Computed values

alpha-aluminum trifluoride, Mg at an interstitial site (Mg_i), Δμi = 0 for all elements, relative to the elemental phases by r²SCAN with HSE06 band edges (remark: a lower state may be missing; an unsure finite-size correction; not checked against measurements) → defect formation energy E^f for a mid-gap Fermi level -1.75 eV, thermodynamically stable charge state at EF = E_VBM + Eg/2 2 e